Computed values

HSE06 + Boltzmann transport with a constant mean free path predicts that In$_{2}$AgNa$_{3}$ (Fd$\bar{3}$m) (r2SCAN-optimized geometry) (remark: the same calculation in r2SCAN missed its lab check; may not be converged) has an apparent carrier concentration from the magnitude of the mean Hall coefficient at 295 K of 0.921 ×10²² cm⁻³ and a 295 K Hall mobility per nm of MFP of 1.96 cm²/Vs.
vdW-DF2 predicts that Ru(acac)3 adsorbed on bare Ru(0001) (coverage 0.63 per nm², intact) (remark: partly dissociated, with a bond stretched by over 18%) has a minimum Ru_ads–Ru_surf bond length of 2.72 Å.
harmonic transition-state theory on optB88-vdW//rev-vdW-DF2 predicts that the reaction Co(Cp)* → Co(cyclo[CCHCHCHCH])* + H* on Co/Si-terminated CoSi(100) (remark: the same calculation in rev-vdW-DF2 missed its lab check on barriers) has a decadic logarithm of the forward rate coefficient in s⁻¹ at 200 °C of 3.6, a decadic logarithm of the forward rate coefficient in s⁻¹ at 300 °C of 5.1, a decadic logarithm of the forward rate coefficient in s⁻¹ at 400 °C of 6.2 and a lg(k$_{rev}$/s⁻¹) at 300 °C, site-normalised, unit coverages of 10.6.
PBEsol + non-self-consistent spin-orbit coupling on rescaled r²SCAN geometries predicts that a free-standing (111) slab, 0.48 nm thick, of gold (Au) (Fm$\bar{3}$m) (2 atomic layers thick, [10$\bar{1}$] transport direction, T = 300 K) (remark: not checked against measurements) has a width-normalized ballistic conductance at ΔE$_{F}$ = -0.2 eV of 5.72 G₀/nm, a width-normalized ballistic conductance at ΔE$_{F}$ = -0.1 eV of 6.07 G₀/nm, a width-normalized ballistic conductance at ΔE$_{F}$ = +0.1 eV of 6.31 G₀/nm and a width-normalized ballistic conductance at ΔE$_{F}$ = +0.2 eV of 6.13 G₀/nm.
RPBE on r²SCAN geometries predicts that an extra Na atom in amorphous W4N (relaxed from the largest voids, mean over sites) (remark: not checked against measurements; a learned potential made the glass; the glass settled further at some sites) has a solution energy relative to bulk Na of 2.84 eV.
LAK on r²SCAN geometries gives an O atom (bonded to 1 In and 3 Zn; 3.28 Å from the defect) at interstitial H (charge -1; as a hydroxyl; nearest metals Zn at 2.4 Å, Ga at 2.5 Å, Ga at 2.6 Å, In at 2.8 Å and Ga at 2.8 Å) in amorphous indium gallium zinc oxide with an atomic ratio of In:Ga:Zn = 2:1:2 (remark: such values missed their lab check; a learned potential made the glass; the structure isn't a minimum in HSE06; it may ionize in a larger cell; metals trap two of the electrons, and in HSE06 such forms are almost never as stable as charge +1; includes a lasting rearrangement of the glass) an oxygen-17 quadrupolar coupling C_Q of -2.10 MHz.
ωB97X-D3(BJ) predicts that gaseous Rh(hfac)⁺ (doublet, cation of: (hexafluoroacetylacetonato)rhodium) has a central atom–ligand distance d(Rh–O) of 1.915 Å and an oxygen–rhodium–oxygen angle of 96 °.
r²SCAN-D4/SMD//B3LYP-D4 with 12 explicit outer waters predicts that the aqueous equilibrium [Ru(H2O)6]³⁺ + C4H4O5²⁻ ⇌ [Ru(C4H4O5)(H2O)4]⁺ + 2 H2O (ligand, in any protonation state: L-malate) (remark: the same calculation in ωB97M-V/SMD missed its lab check; the method's mean absolute error on like measurements is 1.9 log units) has a log10 of the stability constant at 25 °C of 14.0.
DFT-LDA predicts that B-doped antipolar orthorhombic Pbca HfO$_{2}$ with 6.25% B on the cation sites and 1.56% charge-compensating O vacancies on the O sites (unstressed, disorder represented by a single Hf$_{30}$B$_{2}$O$_{63}$ quasirandom cell) (remark: not checked against measurements) has a relative energy with respect to the ferroelectric Pca2_1 phase of -1.5 meV per formula unit.
PBEsol on rescaled r²SCAN geometries gives a free-standing (101) slab, 0.59 nm thick, of moly disilicide (MoSi$_{2}$) (I4/mmm) (conduction along [010] at 300 K, slab of 6 atomic layers cleaved to leave Si 0.99 Å above the underlying Mo plane on each face, ordered array of 7.4 O adatoms per nm² on the upper face) (remark: not checked against measurements) a width-normalized ballistic conductance at ΔE$_{F}$ = -0.2 eV of 4.58 G₀/nm, a width-normalized ballistic conductance at ΔE$_{F}$ = -0.1 eV of 6.30 G₀/nm, a width-normalized ballistic conductance at ΔE$_{F}$ = +0.1 eV of 4.23 G₀/nm and a width-normalized ballistic conductance at ΔE$_{F}$ = +0.2 eV of 3.32 G₀/nm.
RPBE//rev-vdW-DF2 gives Al(CH3)2Cl adsorbed on Al-terminated γ-TiAl(110) precovered with 8.8 Cl per nm² (1.37 nm² cell) (remark: the same calculation in rev-vdW-DF2 missed its lab check on clean surfaces; the surface itself rearranges; the layer rearranges into a lower form than its reference; an adsorbed state may be short-lived; the search may have missed a lower arrangement of the layer; may include a further rebuilding of the surface; the layer is metastable) an E$_{ads}$ (negative if bound) of 0.21 eV.
transition-state theory on rev-vdW-DF2//r²SCAN+rVV10 gives the reaction O-H* + O-SiCl3* → (O)2SiCl2* + HCl (later ligand exchange; following O-H* + SiCl4 → O-SiCl3* + HCl; the grafted Si is bonded to one O of the surface) on amorphous SiO2 with 4.1 OH per nm² (1.45 nm² cell) (remark: r2SCAN+rVV10 missed its lab check on barriers; one patch of a glass that a learned potential made) a log k (base 10, s⁻¹), 100 °C of -1.8, a log k (base 10, s⁻¹), 200 °C of 0.9, a log k (base 10, s⁻¹), 300 °C of 2.7 and a log k (base 10, s⁻¹), 400 °C of 3.9.